Formula & Symmetry & Functional & Cell volume per atom [Å^3/atom] \\
\hline
CHfSiW & No. 160 & SOGGA11 & 14.7 \\
S3Te4Zn7 & No. 160 & Stillinger-Weber (force field) & 24.7 \\
HgZnSe2 & Cm & DFT-PBEsol & 25.6 \\
AuLiSe & No. 63 & DFT-PBEsol & 24.1 \\